DFT results

YSeO3F (space group P21/c), (001) surface, 7.0 Å film by DFT-PBEsol => E_vac − E_VBM 6.61 eV
CaAl2S4 (space group I422), Ba substituting for Ca, 1 in 4 by DFT-PBEsol => substitutional energy -0.46 eV